First-principles data

| crystal | symmetry | system | functional | remark | result |
|---|---|---|---|---|---|
| Mg2Cd2S3Se | P3m1 | Hg substituting for Cd (next to 1 S and 3 Se), 1 in 8 | MACE-MPA-0 (machine-learned potential) | - | substitution energy 0.91 eV |
| Zn₇Al | No. 12 | neutral Zn monovacancy (next to 4 Al and 8 Zn), supercell of 32 atoms, under aluminum-rich conditions | r2SCAN+D3(BJ) | doubtful | energy of formation 0.44 eV |
| FrGaSSe | No. 2 | (100) facet, 5.5-Å-thick slab | DFT-PBEsol | - | ionization energy 4.74 eV |
| BaAg₂F₈ | No. 97 | Ag-site Zn, 1 of 6 replaced | TASK | - | total spin magnetic moment of the cell 1.008 μB; maximum spin magnetic moment on a single atom 0.278 μB |
| HfNb₃O₈ | No. 166 | - | DFT-PBEsol | - | unit-cell parameter a 3.584 Å; c 32.99 Å |
| GdOCl | P4/nmm | (100) surface, 3.9 Å film | HSE03 | - | magnetic moment per atom 2.33 μ_B/atom |
| YGaF6 | Fm-3m | - | DFT-r2SCAN | - | ΔEf -3.66 eV per atom |
| Ca₆TaO₈ | No. 139 | O-site P (6-fold site), 1 of 16 replaced | DFT-HSE06 | - | substitution energy 4.48 eV |
| ordered Y₃LiCu₅Sn₁.₅Ge₄.₅ | No. 1 | pair in the close arrangement | vdW-DF2 | - | electronic density of states near the Fermi level (within about 0.4 eV) 0.330 states/eV per atom |
| BaMgPH | No. 129 | - | DFT-PBEsol | - | volume per atom 21.3 Å^3/atom |
| Li₆UO₆ | No. 166 | (10-11) facet, 10.3-Å-thick slab | DFT-HSE06 | - | EA 1.57 eV |
| SrMg₂In₆ | No. 71 | neutral In monovacancy (5-fold site), 36-atom cell, chemical potentials of the pure elements | DFT-r2SCAN | doubtful: a label or description may not fit the structure that was computed | energy of formation 0.83 eV |
| U2PdS4 | Fdd2 | neutral S-on-Pd antisite, 28-atom cell | DFT-PBEsol | - | average displacement of first-nearest-neighbor atoms away from the defect site 0.093 Å; largest host-atom relaxation distance 0.139 Å |
| V₄MoSn | No. 38 | - | DFT-r2SCAN | - | ΔEf -0.07 eV per atom |
| Pb₃Sn₂STe₄ | No. 160 | (11-20) facet, 4.4-Å-thick slab | DFT (LDA) | - | theoretical band-gap energy 1.15 eV |
| Nb₂Rh | No. 140 | (100) facet, 12.4-Å-thick slab | DFT-HSE06 | doubtful: it includes the strain energy of another functional's geometry | surface energy γ 2.59 J/m2 |